At the HSE06 hybrid DFT level, O on Si's site in diamond cubic Si in Fd-3m (net spin 1 μB at charge +1 and 0 μB at charge 0) (remark: it has rearranged away from the named sites; a lower electronic state was found; one vibration describes it poorly; such values missed their lab check) shows an effective phonon energy (charge +1, along the +1/0 configuration coordinate) of 16 meV, a Huang Rhys factor (charge 0, from the geometry of charge +1) of 27, an effective phonon energy (charge 0, along the +1/0 configuration coordinate) of 13 meV and an emission width at 0 K (electron capture at charge +1) of 0.10 eV.